Simulation summary

lanthanum aluminium oxide (LaAlO$_3$) (space group Imma) was studied in PBE+D3, where its harmonic average of the effective mass of holes over crystal directions equals 1.560 m0.